Calculations on the gas-phase dissociative electron attachment e⁻ + BCl2(NHtBu) → BCl(NHtBu)⁻ + Cl with PBE0-D3(BJ)//ωB97X-D3(BJ) (remark: not checked against measurements) yield a thermochemical reaction threshold ΔE(0 K) of 4.54 eV. With r2SCAN-D4//ωB97X-D3(BJ), we obtain for the gas-phase reaction e + C₂H₂ → C₂H + H⁺ + 2e (parent molecule: acetylene) a thermochemical reaction threshold ΔE(0 K) of 19.16 eV. With B2GP-PLYP-D3(BJ)//ωB97X-D3(BJ), we obtain for the gas-phase dissociative electron attachment e⁻ + MoCp2Cl2 → MoCpCl2⁻ + Cp (remark: not checked against measurements) a thermochemical reaction threshold ΔE(0 K) of 1.37 eV. Calculations on the gas-phase DEA channel Sb(NH₂)₃ + e⁻ → Sb(NH₂)₂ + NH₂⁻ with B2GP-PLYP-D3(BJ)//ωB97X-D3(BJ) (remark: not checked against measurements) yield a thermochemical reaction threshold ΔE(0 K) of 2.24 eV. Calculations on the gas-phase DEA channel WO₂(NH₂)₂ + e⁻ → WO₂(NH₂) + NH₂⁻ with ωB97M-V//ωB97X-D3(BJ) (remark: not checked against measurements) yield a thermochemical reaction threshold ΔE(0 K) of 3.63 eV. Calculations on the gas-phase dissociative electron attachment e⁻ + ZnMe(CH2SiMe3) → ZnMe⁻ + CH2SiMe3 with B2GP-PLYP-D3(BJ)//ωB97X-D3(BJ) (remark: not checked against measurements) yield a thermochemical reaction threshold ΔE(0 K) of 2.40 eV. Calculations on the gas-phase dissociative electron attachment e⁻ + Cu(NEt2) → Cu + NEt2⁻ with ωB97M-V//ωB97X-D3(BJ) (remark: not checked against measurements) yield a thermochemical reaction threshold ΔE(0 K) of 1.31 eV. Calculations on the VOF + F⁻ channel of DEA to gaseous VOF₂ with CCSD(T)//ωB97X-D3(BJ) (remark: not checked against measurements; some of this molecule's thresholds have a large triples correction) yield a thermochemical reaction threshold ΔE(0 K) of 2.49 eV.